Simulation summary

amorphous InGaZnO4 (cooled at 270 K/ps), O atom (neighbours Ga at 1.91 Å (which has 4 O), In at 2.17 Å (6 O), In at 2.20 Å (5 O), In at 2.27 Å (6 O)), defect-free, quenched sample 6, 1 eV broadening, energy scale calibrated to ZnO's measured peak by LAK with a full core hole on r2SCAN geometries (remark: not checked against measurements; a learned potential made the glass) => σ$_{peak}$ (O K-edge absorption, 1st of 4 peaks) 1.36 Mb, O K-edge XAS peak cross-section (peak 2 of 4) 0.54 Mb, σ$_{peak}$ (O K-edge XAS, peak 3 of 4) 0.83 Mb, maximum cross-section of the 4th of 4 peaks in the O K-edge absorption spectrum 0.69 Mb
amorphous indium-gallium oxide (2:1 In:Ga), O atom (neighbours Ga at 1.91 Å (which has 6 O), Ga at 1.93 Å (5 O), In at 2.16 Å (5 O)), pristine, quenched model 2, 1 eV broadening, energies calibrated against the measured ZnO peak by r2SCAN with half a core hole (remark: not checked against measurements; a learned potential made the glass) => σ$_{peak}$ (O K-edge absorption, 1st of 2 peaks) 0.95 Mb, O K-edge XAS peak cross-section (peak 2 of 2) 1.12 Mb